{"formula": "WN2", "sg": "P63/mmc, #194", "xc": "r²SCAN", "formation energy from the elements [eV/atom]": -0.36}